RPBE on rescaled r²SCAN geometries gives a free-standing 0.84 nm thick (10-10) film of MoP (space group P-6m2) (6 atomic layers, unlike faces with the top one P-terminated, 300 K, current along [0001]) (remark: not checked against measurements) a ballistic conductance per unit width of 8.25 G₀/nm, a ballistic electrical conductance divided by cross-section area of 0.756 ×10¹⁵ S/m², a ballistic conductance per unit area relative to bulk of 1.03 and a σ/σ_bulk (same constant τ) of 0.543. B2GP-PLYP-D3(BJ)//ωB97X-D3(BJ) gives the gas-phase dissociative electron attachment e⁻ + HfH(iPr)3 → HfH(iPr)2⁻ + iPr (remark: not checked against measurements) a 0 K thermochemical limit for the reaction of 2.79 eV. DFT-r2SCAN predicts that Mn at the bcc Mo Σ11 (113)[1-10] symmetric tilt boundary (substituting for Mo 2.3 Å from the boundary plane, one solute atom per 0.99 nm²) (remark: this method missed its lab check) has a segregation energy relative to a substitutional site in bulk Mo (negative = favorable segregation) of -0.13 eV. HSE06 (relaxed in HSE06) gives the N dopant at the O site of amorphous In-Ga-O with cation ratio In:Ga = 3:1 (at an O site originally bonded to In at 2.13 Å, In at 2.21 Å, In at 2.31 Å, In at 2.64 Å) (remark: a learned potential made the glass; not checked against measurements, and a related check on crystals missed; one site in one model) a correlation energy U including structural relaxation of 0.55 eV. RPBE//rev-vdW-DF2 gives H atom transfer from adsorbed C₂H₂ to the Al-terminated θ-CuAl₂(001) surface, leaving CHC* (remark: not checked against measurements; the surface itself rearranges) a ΔE of reaction with adsorbates at infinite separation of 0.89 eV. RPBE predicts that Si DB with Si_2O backbonding near the interface of Hf₀.₅Zr₀.₅O₂/SiO₂/Si(001) (0.6 Å into the Si from interface 1, the upper (001) face of Si against SiO2, total charge 0, reaction: Si• + H2 → Si-H + H) (remark: one path at one site in one model; the released atom ends up bonded, not free; the same calculation in HSE06 missed its lab check) has an EIS relative to neutral DB + H₂(g) of 0.39 eV, an apparent activation energy relative to the separated neutral dangling bond and gas-phase H₂ of 1.18 eV, an EFS relative to neutral DB + H₂(g) of 0.60 eV and a reaction energy ΔEr with non-interacting reactants and non-interacting products of 1.26 eV. scalar-relativistic r²SCAN gives an isolated pair of neutral N and Cu atoms (lowest electronic state found, positive if the Cu end is positive) a dipole moment with the atoms 0.4 Å apart of -0.26 D, a dipole moment with the atoms 0.45 Å apart of -1.62 D, a dipole moment with the atoms 0.5 Å apart of -2.24 D, a dipole moment with the atoms 0.6 Å apart of -2.63 D, a dipole moment with the atoms 0.7 Å apart of -2.57 D and a dipole moment with the atoms 0.8 Å apart of -0.18 D. scalar-relativistic CCSD(T) gives a pair of neutral Ne and Ga atoms in vacuum (lowest electronic state found, relative to the separate atoms) (remark: not checked against measurements; less sure, as one determinant describes the pair poorly) an E_int at R = 0.7 Å of 218.5 eV. scalar-relativistic r²SCAN gives an isolated pair of neutral Si and Sn atoms (lowest electronic state found, positive if the Sn end is positive) (remark: the basis may hold a barely bound electron too tightly) a dipole moment with the atoms 0.45 Å apart of 0.28 D. DFT-r2SCAN gives Gd/Ta co-substituted Pca2₁ HfO₂ (Gd on 12.5% of cation sites, Ta on 12.5% of cation sites) (stress-free, one quasi-random Hf24Gd4Ta4O64 cell) (remark: not checked against measurements) a unit-cell parameter a of 5.276 Å, a b lattice parameter of 5.067 Å and a c-axis length of 5.096 Å. HSE06-D3//r²SCAN+rVV10 gives trisilylamine adsorbed on Si(111), with one CH3 on each top Si atom (coverage 0.87 per nm², intact) (remark: not checked against measurements) an adsorption energy, defined as E(adsorbate/surface) − E(surface) − E(free adsorbate) of -0.47 eV. PBE0-D3(BJ)//ωB97X-D3(BJ) predicts that gas-phase negative ion formation via e⁻ + CoOI₂ → CoOI⁻ + I (remark: not checked against measurements; a ground state's spin is unsure; an electronic state is unsure) has a 0 K thermochemical limit for the reaction of -1.93 eV.